We ran ωB97M-V//r2SCAN+rVV10 on the reaction O-H* + Ru(EtCp)2 → O-Ru(EtCp)* + EtCpH (Ru(EtCp)2 = bis(ethylcyclopentadienyl)ruthenium) at a full inhibitor layer of (dimethylamino)trimethylsilane (bound by SiMe3(NMe2) + H* → SiC3H9* + C2H7N; 3.1 per nm²), less one molecule per cell, on hydroxylated monoclinic HfO2(-111), with 2.3 terminal OH and 2.3 bridging OH per nm² (1.31 nm² cell) (remark: not checked against measurements; the reference layer relaxed to a lower form) and found that its ΔE‡ relative to the separated reactants is 1.58 eV, its activation barrier relative to the adsorbed state is 2.50 eV, its inhibitor-induced shift in transition-state energy (inhibited minus uninhibited surface, each at its best site) is 0.30 eV, its energy of the adsorbed products relative to the separated reactants is 1.54 eV and its net reaction energy with reactants and products at infinite separation is 2.10 eV.
We ran r2SCAN+rVV10 on the reaction [C4H9S]* + AlEt3 → Et* + [C4H9S]AlEt2 (AlEt3 = triethylaluminium) at a full inhibitor layer of butanethiol (bound by BuSH → C4H9S* + ½ H2; 5.7 per nm²) on bare Ru(0001) (1.57 nm² cell) (remark: not checked against measurements; from a constrained structure, not a true saddle) and found that its ΔE‡ relative to the separated reactants is 2.72 eV and its activation barrier relative to the adsorbed state is 3.27 eV.